Computed values

DFT (PBEsol) gives tetragonal Ti₂NbMn₃ (space group P4/mmm, #123) a density of states within about 0.4 eV of the Fermi level of 0.958 states/eV per atom, a spin polarisation near the Fermi level of -1.84 % and a largest spin moment on one atom of 0.084 μB.
DFT (r2SCAN) gives substitutional Co (Co_Bi) in Bi-I (on 1 of 32 sublattice sites) (remark: doubtful) a density of states within about 0.4 eV of the Fermi level of 0.284 states/eV per atom.
hybrid DFT (HSE06) predicts that triclinic Ti₄V₃C₂N₅ (space group P1̄, #2) has a density of states within about 0.4 eV of the Fermi level of 0.353 states/eV per atom.
DFT-LDA predicts that tetragonal TaRuRh₂ (space group P4/mmm, #123) has a density of states within about 0.4 eV of the Fermi level of 0.788 states/eV per atom.
DFT (PBEsol) gives a neutral interstitial O atom (Oᵢ) in monoclinic Hf₅C₄N (space group C2/m, #12) (periodic cell with 30 atoms) a density of states within about 0.4 eV of the Fermi level of 0.167 states/eV per atom.
SOGGA11 gives a neutral Co-on-Fe antisite (site 4 of 5) in Fe5Co3Pt8 (space group Pm) (32-atom cell) a density of states within about 0.4 eV of the Fermi level of 0.999 states/eV per atom, a spin polarisation near the Fermi level of -45.13 %, a net spin moment of the cell of 44.47 μB and a largest spin moment on one atom of 2.958 μB.
hybrid DFT (HSE06) predicts that monoclinic Ag₃Co₃Al₂ (space group Pm, #6) has a density of states within about 0.4 eV of the Fermi level of 0.296 states/eV per atom, a spin polarisation near the Fermi level of -4.36 % and a largest spin moment on one atom of 2.067 μB.
rev-vdW-DF2 gives a neutral interstitial H atom (Hᵢ) in trigonal PdPtSb₂ (space group P3̄m1, #164) (periodic cell with 36 atoms) a density of states within about 0.4 eV of the Fermi level of 0.491 states/eV per atom.
WC gives triclinic Ti₆RuSi₁₁ (space group P1, #1) (well-separated dopants) a density of states within about 0.4 eV of the Fermi level of 0.503 states/eV per atom.
AM05+SOC gives PtCoO2 (space group R-3m) a density of states within about 0.4 eV of the Fermi level of 0.311 states/eV per atom.
DFT (PBEsol) gives orthorhombic TaNbW₂Co₁₂ (space group Fmm2, #42) a density of states within about 0.4 eV of the Fermi level of 1.103 states/eV per atom, a spin polarisation near the Fermi level of -11.12 %, a largest spin moment on one atom of 0.633 μB and an energy of mixing from TaWCo6 and NbWCo6 in the Pmm2 structure of -0.012 meV/atom.
r2SCAN+rVV10 gives TiWCN (space group P3) a density of states within about 0.4 eV of the Fermi level of 0.329 states/eV per atom.
HSE12 predicts that a substitutional Zr impurity at the Hf site (Zr_Hf) in trigonal HfGe₂ (space group P3₂12, #153) (on 1 of 9 sublattice sites) has a density of states within about 0.4 eV of the Fermi level of 0.276 states/eV per atom.
optB86b-vdW gives a neutral Hf interstitial in Mg3HfZr12 (space group P4/mmm) (32-atom cell) a density of states within about 0.4 eV of the Fermi level of 1.174 states/eV per atom.
DFT (PBEsol) predicts that a substitutional Ta impurity at the Sc site (Ta_Sc) in trigonal Sc₂C (space group P3̄m1, #164) (on 1 of 18 sublattice sites) has a density of states within about 0.4 eV of the Fermi level of 0.835 states/eV per atom.
DFT (PBEsol) gives a neutral vacancy on the Bi sublattice (V_Bi) in tetragonal La₆AlBi (space group P4/mmm, #123) (periodic cell with 32 atoms) a density of states within about 0.4 eV of the Fermi level of 1.276 states/eV per atom.
HISS+SOC predicts that Pd substituting for Ru in SrRu2GeP (space group I4mm) (1 in 10) has a density of states within about 0.4 eV of the Fermi level of 0.266 states/eV per atom.
hybrid DFT (HSE06) predicts that a neutral vacancy on the Nb sublattice (V_Nb) in cubic NbNi₅ (space group F4̄3m, #216) (periodic cell with 24 atoms) has a density of states within about 0.4 eV of the Fermi level of 0.599 states/eV per atom.
DFT (r2SCAN) predicts that HfZrV4 (space group F-43m) has a density of states within about 0.4 eV of the Fermi level of 1.811 states/eV per atom.
DFT (r2SCAN) gives a substitutional Ni impurity at the Nb site (Ni_Nb) in AlB2-type NbB₂ (space group P6/mmm, #191) (on 1 of 8 sublattice sites) a density of states within about 0.4 eV of the Fermi level of 0.273 states/eV per atom.
DFT (r2SCAN) predicts that Sc substituting for Mg in Ca2MgCu4 (space group I4/mcm) (1 in 4) has a density of states within about 0.4 eV of the Fermi level of 0.500 states/eV per atom.
MS-PBEl gives Ta substituting for V (site 3 of 4) in V2Nb2C3Si (space group P3m1) (25% Ta) a density of states within about 0.4 eV of the Fermi level of 0.472 states/eV per atom.
hybrid DFT (HSE06) predicts that a substitutional As impurity at the Mn site (As_Mn) in rhombohedral MnGa₄ (space group R3̄m, #166) (on 1 of 6 sublattice sites) has a density of states within about 0.4 eV of the Fermi level of 0.287 states/eV per atom, a spin polarisation near the Fermi level of -1.13 %, a net spin moment of the cell of 2.783 μB and a largest spin moment on one atom of 3.061 μB.
DFT (r2SCAN) gives O substituting for C (site 1 of 2) in Nb4WC2N3 (space group P3m1) (1 in 8) a density of states within about 0.4 eV of the Fermi level of 0.256 states/eV per atom.
DFT (r2SCAN) predicts that trigonal IrAl₂ (space group P31m, #157) has a density of states within about 0.4 eV of the Fermi level of 0.233 states/eV per atom.
r2SCAN+SOC predicts that a substitutional Ta impurity at the Mo site (Ta_Mo) in cubic Mo₃Ni (space group Pm3̄n, #223) (on 1 of 24 sublattice sites) has a density of states within about 0.4 eV of the Fermi level of 1.064 states/eV per atom.
EV93 gives tetragonal V₁₄MoIr (space group P4/mmm, #123) a density of states within about 0.4 eV of the Fermi level of 1.335 states/eV per atom.
DFT (PBEsol) predicts that a substitutional Fe impurity at the Cr site (Fe_Cr) in hexagonal TiCr (space group P6₃/mmc, #194) (on 1 of 18 sublattice sites) has a density of states within about 0.4 eV of the Fermi level of 1.131 states/eV per atom.
DFT (PBEsol) predicts that a substitutional Te impurity at the I site (Te_I) (5-fold site) in monoclinic Ba₄PoI₄ (space group C2/m, #12) (on 1 of 12 sublattice sites) has a density of states within about 0.4 eV of the Fermi level of 0.436 states/eV per atom.
AM05 predicts that orthorhombic PdSi has a density of states within about 0.4 eV of the Fermi level of 0.283 states/eV per atom.
r2SCAN+D3(BJ)-ATM gives a neutral vacancy on the Zr sublattice (V_Zr) (13-fold site) in trigonal Zr₆RhAs₂ (space group P31m, #157) (periodic cell with 27 atoms) a density of states within about 0.4 eV of the Fermi level of 0.809 states/eV per atom.
hybrid DFT (HSE06) predicts that F substituting for C in Ti4ZnGeC2 (space group P-6m2) (1 in 8) has a density of states within about 0.4 eV of the Fermi level of 0.331 states/eV per atom.